Computed values

At the GGA-PBEsol level, Ag substituting for Zn in rock-salt ZnO [Fm-3m] (1 in 16) (remark: doubtful) shows a net spin magnetization integrated over the cell of 0.312 Bohr magnetons and a maximum site-projected spin moment of 0.099 Bohr magnetons.
At the TPSS level, Ru2IrCuAl2 [P4/mmm] shows a DOS within ~0.4 eV of EF of 0.902 states/eV per atom.
At the GGA-PBEsol level, a neutral hydrogen interstitial (H_i) in Y3PtAuAgIn3 [P3] (27-atom cell) shows a DOS within ~0.4 eV of EF of 0.377 states/eV per atom.
According to HSE06, substitutional lithium on the silver site (Li_Ag) in Ag2CdSnS4 [Pmn21] (1 in 8) has a computed widest DOS gap near the Fermi level EF of 1.599 eV and a computed occupied-unoccupied gap of 1.599 eV.
According to MACE-MPA-0 (machine-learned potential), a (010) slab of ordered W0.5Mo0.5 [Cmme] (6.7 Å film) has an E_surf of 3.05 J/m².
At the r²SCAN level, a (100) slab of BaSr8Ca4 [I4/m] (22.1 Å film) shows a computed Eg of 0.00 eV.
According to optB88-vdW, a (10-10) slab of LiYCu2P2 [P-3m1] (3.4 Å film) has a work function φ of 4.00 eV.
At the r²SCAN level, SrRu2O6 [P-31m] shows an imaginary refractive index (589 nm) of 0.089, a real part of the complex refractive index at 193 nm of 2.566 and an imaginary refractive index (193 nm) of 1.172.
At the HISS level, a sheet of RhTeCl shows a computed widest DOS gap near the Fermi level EF of 2.766 eV and a computed occupied-unoccupied gap of 2.766 eV.
According to BLYP, TaPd8 [I4/mmm] has a computed Eg of 0.00 eV.
According to AM05, SrPtGa6 [P4/mmm] has a DOS within ~0.4 eV of EF of 0.293 states/eV per atom.
At the HSE06 level, Cs2CaCd2S4 [C2/m] shows a computed Eg of 2.99 eV.
At the GGA-PBEsol level, a neutral oxygen interstitial (O_i) in L12 CrNi3 (32-atom cell, Cr-rich) (remark: doubtful) shows a defect formation energy of 1.62 eV.
According to mBEEF, ZrVGe [I4/mmm] (remark: doubtful: it includes the strain energy of another functional's geometry) has a ΔHf of -0.73 eV per atom.
At the rVV10 level, substitutional phosphorus on the sulfur site (P_S) (site 5 of 7) in Ta2W2S7Te [P3m1] (1 in 21) shows a ΔE_sub of 2.08 eV.
At the rVV10 level, a sheet of Pt3TeS2Se3 [Cm] (3 layers) (remark: doubtful) shows an electron affinity of 4.61 eV.
According to GGA-PBEsol, a neutral barium interstitial (Ba_i) in BaPd2Ga [Pmmn] (32-atom cell) has a DOS within ~0.4 eV of EF of 0.392 states/eV per atom.
According to GGA-PBEsol, La4P3Sb [Pmmm] has a DOS within ~0.4 eV of EF of 0.200 states/eV per atom.
According to LDA, substitutional nickel on the cobalt site (Ni_Co) in Sc2CoAl3 [P63/mmc] (16.7% Ni) has a DOS within ~0.4 eV of EF of 0.798 states/eV per atom.
According to vdW-DF3-opt1, a neutral Mo-on-Ru antisite in Nb2MoRu [P4/mmm] (32-atom cell, from the pure elements) (remark: doubtful: it includes the strain energy of another functional's geometry) has a defect formation energy of 0.16 eV.
According to PBEsol+D3(BJ), AuAl [Pnma] has a DOS within ~0.4 eV of EF of 0.237 states/eV per atom.
At the PET-OMat-S (machine-learned potential) level, a (110) slab of Sc3AuAl2 [P4/mmm] (9.6 Å film) shows an E_surf of 1.19 J/m².
At the PET-OMat-S (machine-learned potential) level, substitutional phosphorus on the carbon site (P_C) in TlBC4N4 [C2/c] (1 in 16) shows a ΔE_sub of 1.57 eV.
According to GGA-PBEsol, a neutral Cu-on-Ga antisite in CuInGa4O8 [F-43m] (28-atom cell, from the pure elements) has a defect formation energy of 2.88 eV.